Calculated properties

We ran r2SCAN meta-GGA on Ba3SrCa12 (P4/mmm) and found that its mean atoms-in-molecules (AIM) charge on Ba is 0.63 e, its mean atoms-in-molecules (AIM) charge on Sr is 0.89 e and its mean atoms-in-molecules (AIM) charge on Ca is -0.23 e.

We ran r2SCAN meta-GGA on RhSrPF (P4/nmm) and found that its position of the reflectivity dip is 740 nm and its reflectivity at the dip wavelength is 19 %.

When CaRu2AsP (I4mm) is calculated with r2SCAN meta-GGA, the shear elastic modulus is 69.3 GPa, the elastic modulus is 170 GPa, the Poisson's ratio is 0.23, the theoretical density is 6.75 g/cm³, the hydrostatic bulk modulus is 90.7 GPa and the elastic anisotropy index Aᵁ is 1.2.

When ZrSrK2Te4 (P2/m) is calculated with HSE06 hybrid DFT, the calculated smallest direct band-gap energy Eg,dir is 0.85 eV, the calculated energy gap including spin-orbit interaction is 0.64 eV and the calculated smallest same-k valence-to-conduction gap with SOC is 0.64 eV.